Simulation summary

Task: estimate the DFT-r2SCAN result for Ir<sub>2</sub>AuB<sub>2</sub> (space group I4/mmm, tetragonal).
Answer: total DOS at the Fermi energy calculated with SOC 0.27 per eV per atom

Q: What does r2SCAN+rVV10 give for K2CaPbCl6 (space group P21/c)?
A: The average net Bader charge per K atom is 0.87 e, the average net Bader charge per Ca atom is 1.59 e, the average net Bader charge per Pb atom is 1.34 e and the average net Bader charge per Cl atom is -0.78 e.